First-principles data

crystal  system  functional  remark  result
a-InGaZnO4 (low density, 5.24 g/cc)  Zn atom (bonded to 4 O at 1.88 to 2.00 Å), undefected host, quenched structure no. 1  HSE06 on r²SCAN geometries  such values missed their lab check; a learned potential made the glass  electric quadrupole interaction constant C_Q(⁶⁷Zn) -16.8 MHz
amorphous oxide with a metal composition of In:Ga:Zn = 1:1:4  Zn atom (bonded to 5 O at 1.94 to 2.23 Å), undefected host, quenched structure no. 3  r2SCAN meta-GGA  such values missed their lab check; a learned potential made the glass  electric quadrupole interaction constant C_Q(⁶⁷Zn) 14.6 MHz; EFG asymmetry parameter η 0.61
amorphous oxide with a metal composition of In:Ga:Zn = 2:1:3  Zn atom (bonded to 4 O; 3.62 Å from the defect) at an O vacancy holding two H (charge 0; as two H on metals; the missing O was bonded to 1 In and 2 Zn; nearest metals Zn at 2.2 Å, In at 2.2 Å, Zn at 2.4 Å, In at 2.9 Å and Zn at 3.2 Å)  LAK on r²SCAN geometries  such values missed their lab check; a learned potential made the glass  electric quadrupole interaction constant C_Q(⁶⁷Zn) 20.6 MHz
amorphous oxide with a metal composition of In:Ga:Zn = 1:3:6  Zn atom (bonded to 4 O; 3.05 Å from the defect) at an O vacancy (charge +2; the missing O was bonded to 1 In and 2 Zn; nearest metals In at 2.3 Å, Zn at 2.6 Å, Zn at 2.9 Å, Zn at 2.9 Å and Zn at 3.1 Å)  r2SCAN meta-GGA  such values missed their lab check; a learned potential made the glass  electric quadrupole interaction constant C_Q(⁶⁷Zn) 20.9 MHz; EFG asymmetry parameter η 0.48
amorphous In-Zn-O with In:Zn = 1:3  Zn atom (bonded to 3 O; to 4 O without the defect; 1.81 Å from the defect) at an O vacancy (charge 0; the missing O was bonded to 1 In and 3 Zn; nearest metals Zn at 1.8 Å, Zn at 1.8 Å, Zn at 1.8 Å, In at 2.2 Å and Zn at 3.1 Å)  LAK on r²SCAN geometries  such values missed their lab check; a learned potential made the glass; includes a lasting rearrangement of the glass  electric quadrupole interaction constant C_Q(⁶⁷Zn) 16.6 MHz
amorphous oxide with a metal composition of In:Ga:Zn = 1:3:2  Zn atom (bonded to 4 O; 3.85 Å from the defect) at an O vacancy (charge +2; the missing O was bonded to 1 In, 1 Ga and 1 Zn; nearest metals Zn at 2.4 Å, In at 2.5 Å, Ga at 2.8 Å, Zn at 3.1 Å and Zn at 3.3 Å)  HSE06 on r²SCAN geometries  such values missed their lab check; a learned potential made the glass; the sign means little, as η is near 1  electric quadrupole interaction constant C_Q(⁶⁷Zn) -24.3 MHz
amorphous oxide with a metal composition of In:Ga:Zn = 1:2:1  Zn atom (bonded to 4 O at 1.90 to 2.00 Å), undefected host, quenched structure no. 3  r²SCAN with semicore states  such values missed their lab check; a learned potential made the glass  electric quadrupole interaction constant C_Q(⁶⁷Zn) 16.8 MHz
amorphous Ga-Zn oxide (Ga:Zn = 1:5)  Zn atom (bonded to 4 O; 2.96 Å from the defect) at interstitial H (charge -1; as a hydroxyl; nearest metals Zn at 2.5 Å, Zn at 2.6 Å, Zn at 2.7 Å, Zn at 3.0 Å and Zn at 3.0 Å)  LAK on r²SCAN geometries  such values missed their lab check; a learned potential made the glass; it may ionize in a larger cell; metals trap two of the electrons, and in HSE06 such forms are almost never as stable as charge +1  electric quadrupole interaction constant C_Q(⁶⁷Zn) 27.9 MHz
amorphous In-Ga-Zn oxide (In:Ga:Zn = 5:1:3)  Zn atom (bonded to 4 O; 3.56 Å from the defect) at interstitial H (charge +1; as a hydroxyl; nearest metals Ga at 2.4 Å, Zn at 2.5 Å, Zn at 2.6 Å, Zn at 3.1 Å and Ga at 3.2 Å)  HSE06 on r²SCAN geometries  such values missed their lab check; a learned potential made the glass; includes a lasting rearrangement of the glass  electric quadrupole interaction constant C_Q(⁶⁷Zn) 42.9 MHz
amorphous oxide with a metal composition of In:Ga:Zn = 1:1:2  Zn atom (bonded to 4 O; 2.89 Å from the defect) at interstitial H (charge -1; as a hydroxyl; nearest metals Ga at 2.4 Å, In at 2.6 Å, Zn at 2.9 Å, Ga at 3.1 Å and Ga at 3.3 Å)  HSE06 on r²SCAN geometries  such values missed their lab check; a learned potential made the glass; metals trap two of the electrons, and in HSE06 such forms are almost never as stable as charge +1; includes a lasting rearrangement of the glass  electric quadrupole interaction constant C_Q(⁶⁷Zn) 17.0 MHz
amorphous Ga-Zn-O with Ga:Zn = 1:2  Zn atom (bonded to 4 O; 3.32 Å from the defect) at an O vacancy holding one H (charge -1; as H on metal; the missing O was bonded to 4 Zn; nearest metals Zn at 1.6 Å, Zn at 1.8 Å, Zn at 1.9 Å, Zn at 2.1 Å and Zn at 2.9 Å)  r2SCAN meta-GGA  such values missed their lab check; a learned potential made the glass; it may ionize in a larger cell; metals trap two of the electrons, and in HSE06 such forms are almost never as stable as charge +1; the sign means little, as η is near 1  electric quadrupole interaction constant C_Q(⁶⁷Zn) 30.9 MHz; EFG asymmetry parameter η 0.90
amorphous oxide with a metal composition of In:Ga:Zn = 2:1:1  Zn atom (bonded to 4 O; 3.89 Å from the defect) at an O vacancy (charge +2; the missing O was bonded to 3 In and 1 Zn; nearest metals In at 2.1 Å, In at 2.4 Å, Zn at 2.5 Å, In at 2.8 Å and Zn at 3.1 Å)  r2SCAN meta-GGA  such values missed their lab check; a learned potential made the glass; includes a lasting rearrangement of the glass; the sign means little, as η is near 1  electric quadrupole interaction constant C_Q(⁶⁷Zn) -41.4 MHz; EFG asymmetry parameter η 0.91